First-principles data

crystal  system  method  remark  initial-state Al 2p binding-energy shift (relative to the mean line 3 to 5.5 Å from the metal in the amorphous Al2O3) [eV]
a-Al$_{2}$O$_{3}$ with W(110) top and bottom electrodes  model's only Al atom bonded to three W, two O and one Al in the amorphous Al2O3 in a stack  PBEsol on r2SCAN geometries  atoms' shifts narrowly missed their lab check; one small model of the interface; the stack has a lower, rebuilt form; the shift's zero is unsure by a few tenths of an eV; the frozen core made Al's shifts 12% off in test molecules  -0.86